DFT (r2SCAN) gives Na3InV2O8 (C2/m) a mean Bader basin volume (Na) of 8.7 Å³, a mean Bader basin volume (In) of 11.6 Å³, a mean Bader basin volume (V) of 7.6 Å³ and a mean Bader basin volume (O) of 16.5 Å³.
DFT (r2SCAN) predicts that hexagonal V₄C₂AsS (P6̄m2) has a mean Bader basin volume (V) of 8.5 Å³, a mean Bader basin volume (C) of 11.1 Å³, a mean Bader basin volume (As) of 18.7 Å³ and a mean Bader basin volume (S) of 17.0 Å³.
r2SCAN+rVV10 predicts that tetragonal TiP₂S₈ (P4̄n2) has a mean Bader basin volume (Ti) of 8.9 Å³, a mean Bader basin volume (P) of 9.8 Å³ and a mean Bader basin volume (S) of 29.1 Å³.
DFT (r2SCAN) predicts that hexagonal MgSn₃ (P6₃/mmc) has a mean Bader basin volume (Mg) of 8.7 Å³ and a mean Bader basin volume (Sn) of 31.1 Å³.
r2SCAN+rVV10 predicts that triclinic C₂₂H₂₈I₄N₄O₂PtS₂ (P1̄) has a mean Bader basin volume (I) of 45.7 Å³.
r2SCAN+rVV10 gives tetragonal BaAc₂MnS₅ (I4/mcm) a mean Bader basin volume (Ba) of 27.5 Å³, a mean Bader basin volume (Mn) of 12.9 Å³, a mean Bader basin volume (Ac) of 23.3 Å³ and a mean Bader basin volume (S) of 29.2 Å³.
DFT (r2SCAN) gives monoclinic Y₄RhSnGe₄ (C2/m) a mean Bader basin volume (Y) of 16.4 Å³, a mean Bader basin volume (Rh) of 21.4 Å³, a mean Bader basin volume (Sn) of 30.1 Å³ and a mean Bader basin volume (Ge) of 24.9 Å³.
DFT (r2SCAN) gives tetragonal Ca₂Pt₄Al₃Ge (P4̄m2) a mean Bader basin volume (Ca) of 13.5 Å³, a mean Bader basin volume (Pt) of 30.5 Å³, a mean Bader basin volume (Al) of 7.0 Å³ and a mean Bader basin volume (Ge) of 16.8 Å³.